Computed values

the reaction AlH(dmap)* → AlH* + dmap* on Al-terminated NiAl(100), dmap: 1-dimethylamino-2-propoxide
functional: rev-vdW-DF2
TS Al···O distance (bond cleavage): 2.33 Å
imaginary frequency of the transition state (magnitude, rigid slab): 71 cm^-1
q_Bader(ads) at the TS: -1.43 e
ZPVE correction to the forward barrier height: -0.08 eV